| Compound | Space group | Theory | Remark | Enthalpy of mixing ΔH_mix from the P63/mmc end members SiO2 and SnO2 [meV per atom] |
|---|---|---|---|---|
| O8SiSn3 | P3m1 | HSE06 hybrid DFT | doubtful: the cell and its end members may not have kept one structure | 45.80 |
| SnSiO4 | P63mc | MACE-MPA-0 (machine-learned potential) | doubtful: the cell and its end members may not have kept one structure | 36.65 |
| O8Si3Sn | P3m1 | DFT (PBEsol) | doubtful: two programs disagree under PBEsol | 56.55 |